Simulation summary

As1 Y5 (space group R-3m)
functional: SevenNet-l3i5 (machine-learned potential)
G_VRH: 17.06 GPa
Hill Young's modulus E_H: 45.52 GPa
elastic stiffness coefficient c11: 64.46 GPa
elastic stiffness coefficient c12: 35.64 GPa
elastic stiffness coefficient c13: 34.55 GPa
elastic stiffness coefficient c33: 74.62 GPa

Ag1 As2 In3 Te2 (space group P-4m2)
functional: PET-OMat-S (machine-learned potential)
G_VRH: 18.20 GPa
Hill Young's modulus E_H: 47.63 GPa
elastic stiffness coefficient c11: 68.82 GPa
elastic stiffness coefficient c12: 21.76 GPa
elastic stiffness coefficient c13: 33.62 GPa
elastic stiffness coefficient c33: 57.21 GPa

Ta3NbC5 (space group Cm)
functional: MACE-MPA-0 (machine-learned potential)
G_VRH: 141.9 GPa
Hill Young's modulus E_H: 351.8 GPa
Poisson's ratio (Voigt–Reuss–Hill average): 0.239
isotropic aggregate V_P: 6.298 km/s
transverse acoustic velocity v_T in polycrystalline form: 3.687 km/s
θ_D from elastic constants: 527.3 K

In3 P2 Sb1 (space group P31m)
functional: PET-OMAD-S (machine-learned potential)
G_VRH: 24.30 GPa
Hill Young's modulus E_H: 63.43 GPa
elastic stiffness coefficient c11: 86.80 GPa
elastic stiffness coefficient c12: 41.14 GPa
elastic stiffness coefficient c13: 31.80 GPa
elastic stiffness coefficient c33: 106.2 GPa

As5 S1 Y6 (space group C2/m)
functional: SevenNet-0 (machine-learned potential)
G_VRH: 37.25 GPa
Hill Young's modulus E_H: 96.20 GPa
Poisson's ratio (Voigt–Reuss–Hill average): 0.291
isotropic aggregate V_P: 4.862 km/s
transverse acoustic velocity v_T in polycrystalline form: 2.638 km/s
θ_D from elastic constants: 302.5 K

RbVN2 (space group Fd-3m)
functional: PBEsol
G_VRH: 37.15 GPa
Hill Young's modulus E_H: 100.3 GPa
elastic stiffness coefficient c11: 141.3 GPa
elastic stiffness coefficient c12: 96.13 GPa
elastic stiffness coefficient c44: 51.86 GPa

Al2 As1 Ga6 P2 Sb5 (space group Cm)
functional: PET-OMAD-S (machine-learned potential)
G_VRH: 30.44 GPa
Hill Young's modulus E_H: 77.44 GPa
Poisson's ratio (Voigt–Reuss–Hill average): 0.272
Vickers hardness H_V from an empirical formula: 4.597 GPa
isotropic aggregate V_P: 4.433 km/s
transverse acoustic velocity v_T in polycrystalline form: 2.481 km/s

Ag2 Cu1 Sc3 (space group P-3m1)
functional: MACE-MPA-0 (machine-learned potential)
G_VRH: 33.66 GPa
Hill Young's modulus E_H: 87.57 GPa
elastic stiffness coefficient c11: 123.5 GPa
elastic stiffness coefficient c12: 51.94 GPa
elastic stiffness coefficient c13: 44.51 GPa
elastic stiffness coefficient c33: 130.5 GPa

HfTaNbWSi2 (space group Amm2)
functional: PET-MAD-S 1.6 (machine-learned potential)
G_VRH: 102.0 GPa
Hill Young's modulus E_H: 257.6 GPa
ω_max(Γ) of the simulation cell: 402.1 1/cm
total-energy difference E − E(ordered Cm): -0.210 meV/atom
Poisson's ratio (Voigt–Reuss–Hill average): 0.263
isotropic aggregate V_P: 5.166 km/s

LiCu3 (space group Pm-3m)
functional: PET-MAD-S 1.6 (machine-learned potential)
G_VRH: 38.07 GPa
Hill Young's modulus E_H: 101.3 GPa
elastic stiffness coefficient c11: 122.3 GPa
elastic stiffness coefficient c12: 88.24 GPa
elastic stiffness coefficient c44: 64.70 GPa
Poisson's ratio (Voigt–Reuss–Hill average): 0.331

C1 Si1 Ta2 (space group P63/mmc)
functional: PET-MAD-S 1.6 (machine-learned potential)
G_VRH: 93.41 GPa
Hill Young's modulus E_H: 242.6 GPa
elastic stiffness coefficient c11: 277.9 GPa
elastic stiffness coefficient c12: 145.9 GPa
elastic stiffness coefficient c13: 164.6 GPa
elastic stiffness coefficient c33: 304.8 GPa

Ca1 Ge1 O4 Sr1 (space group Cmcm)
functional: PBEsol
G_VRH: 80.81 GPa
Hill Young's modulus E_H: 202.8 GPa
Poisson's ratio (Voigt–Reuss–Hill average): 0.255
isotropic aggregate V_P: 6.942 km/s
transverse acoustic velocity v_T in polycrystalline form: 3.982 km/s

Au2 S3 Se1 Si1 Zn1 (space group Cm)
functional: PET-OMat-S (machine-learned potential)
G_VRH: 12.07 GPa
Hill Young's modulus E_H: 29.11 GPa
Poisson's ratio (Voigt–Reuss–Hill average): 0.206
isotropic aggregate V_P: 2.369 km/s
transverse acoustic velocity v_T in polycrystalline form: 1.442 km/s
θ_D from elastic constants: 165.1 K

Ni1 Pt2 Si3 Zr3 (space group P3m1)
functional: PET-OMat-S (machine-learned potential)
G_VRH: 71.73 GPa
Hill Young's modulus E_H: 186.5 GPa
elastic stiffness coefficient c11: 252.5 GPa
elastic stiffness coefficient c12: 110.2 GPa
elastic stiffness coefficient c13: 105.9 GPa
elastic stiffness coefficient c33: 251.3 GPa

Ge2 Si4 V2 W1 (space group C2/m)
functional: PET-MAD-S 1.6 (machine-learned potential)
G_VRH: 149.7 GPa
Hill Young's modulus E_H: 349.4 GPa
Poisson's ratio (Voigt–Reuss–Hill average): 0.167
isotropic aggregate V_P: 7.058 km/s
transverse acoustic velocity v_T in polycrystalline form: 4.462 km/s
θ_D from elastic constants: 616.4 K

In3 Pt4 Tl1 (space group Fmmm)
functional: PET-OMAD-S (machine-learned potential)
remark: doubtful: it relaxed to a cell whose proportions differ from the given one's by over 8%
G_VRH: 22.77 GPa
Hill Young's modulus E_H: 64.74 GPa
Poisson's ratio (Voigt–Reuss–Hill average): 0.422
isotropic aggregate V_P: 3.297 km/s
transverse acoustic velocity v_T in polycrystalline form: 1.212 km/s
θ_D from elastic constants: 156.9 K